tetragonal CaTiO₃ (I4/mcm) | HSE (remark: doubtful) | electron effective mass 0.77 m_e
tetragonal LaAgF₄ (P4/mmm) | SG4 | electron effective mass 0.60 m_e
cubic MgBe₃Po₄ (P-43m) | GGA-PBEsol | electron effective mass 0.09 m_e
cubic CsBaIrH₆ (F-43m) | vdW-DF | electron effective mass 1.17 m_e
monoclinic Sb₂S₃ (P2₁/m), freestanding sheet, 1-layer | HSE06+D3(BJ) | electron effective mass 0.16 m_e
monoclinic Zr₂Sn₃S₇Se₃ (Cm) | rVV10 | electron effective mass 1.03 m_e
Be2SnSiSbAs3 (P1) | r²SCAN | electron effective mass 0.28 m_e
Cd2Hg4SeS5 (P1) | r²SCAN (remark: doubtful: the gap is so narrow that the bands may be inverted) | electron effective mass 0.03 m_e
Ba4Cu8TeSe7 (Pm) | GGA-PBEsol | electron effective mass 0.14 m_e
monoclinic Ca₂HgBr₆ (C2/m), freestanding sheet, 1-layer | HSE06+D3(BJ) | electron effective mass 0.76 m_e
orthorhombic MgZnNa₄Si₂Se₈ (Amm2) | LDA | electron effective mass 0.19 m_e
K3RbCu2Au2Cl4Br8 (P-4m2) | GGA-PBEsol (remark: doubtful: two programs disagree under PBEsol) | electron effective mass 0.18 m_e
triclinic Li₂AlGaTeSe₃ (P1) | r²SCAN | electron effective mass 0.34 m_e
orthorhombic MgAl₂Te₄ (Ama2) | r²SCAN | electron effective mass 0.22 m_e
InSbTe3 (Pnma), sheet, 4 layers | r2SCAN+rVV10+SOC | electron effective mass 0.32 m_e
monoclinic ordered HfS₁.₇₅Se₀.₂₅ (Cm), freestanding sheet, 1-layer | HSE06+D3(BJ) (remark: doubtful) | electron effective mass 0.43 m_e
tetragonal Cs₂NiH₄ (I4/mmm) | GGA-PBEsol | electron effective mass 0.55 m_e
monoclinic CoRhAs₂S₂ (P2₁) | r²SCAN (remark: doubtful) | electron effective mass 3.59 m_e
monoclinic In₃GaTeSe₃ (Pm), freestanding sheet, 2L | rev-vdW-DF2 | electron effective mass 0.13 m_e
trigonal Rb₂KAt₃ (P-3m1) | rev-vdW-DF2 | electron effective mass 0.27 m_e
monoclinic RhPoBr (C2/m) | optB88-vdW | electron effective mass 0.34 m_e
orthorhombic LaBiIn₂O₆ (Pmn2₁) | r²SCAN | electron effective mass 0.97 m_e
cubic B₄As₃P (P-43m) | GFN1-xTB (tight binding) | electron effective mass 0.36 m_e
monoclinic SnCl₂ (C2/m), freestanding sheet, 1-layer | HSE | electron effective mass 0.56 m_e
monoclinic Mg₂SbAsTe₄Br₂ (Cm) | r²SCAN (remark: doubtful) | electron effective mass 0.34 m_e
triclinic BaBi₂F₁₂ (P-1), freestanding sheet, 2L | HISS | electron effective mass 1.11 m_e
FeWO4Cl (P4/nmm), sheet, 1 layer | r²SCAN (remark: not the ground state) | electron effective mass 1.39 m_e
tetragonal BaAl₂Po₄ (I422) | GGA-PBEsol | electron effective mass 0.24 m_e
tetragonal CdZn₂SSe₂ (I-4m2) | LDA | electron effective mass 0.09 m_e
W4Te5S3 (Cm) | HSE (remark: doubtful) | electron effective mass 0.52 m_e
MgAsTe2Br (C2/m) | AM05 | electron effective mass 0.23 m_e
tetragonal CaGa₂SiN₄ (I-42m) | TASK | electron effective mass 0.26 m_e